TASK gives a germanium vacancy close to the Ge(001)/GeO2 interface (Ge side of interface 1, 3.5 Å in, site bound to 4 Ge) (remark: one site in one model; one charge is only metastable; a nearby site is lower; a lower state of another sort isn't counted; not converged with the cell's size; the same calculation in HSE06 missed its lab check) an E(+1/0) − E_V, with E_V of Ge of -0.45 eV and an E(0/-1) − E_V, with E_V of Ge of -0.29 eV.

r²SCAN+rVV10 gives the reaction O-AlMe(OiPr)* + H2O → O-Al(OH)(OiPr)* + CH4 (co-reactant's ligand exchange; following O-H* + AlMe2(OiPr) → O-AlMe(OiPr)* + CH4; the grafted Al is bonded to two O of the surface) on hydroxylated m-ZrO2(-111) (4.5 bridging OH nm⁻²) (periodic cell with a 1.33 nm² cross section) a slab HOMO energy vs. vacuum before reaction of -6.43 eV, an E_LUMO − E_vac of the slab before reaction of -2.05 eV and a μ_z(TS) − μ_z(initial surface) per cell with z pointing out of the surface of 0.18 e Å.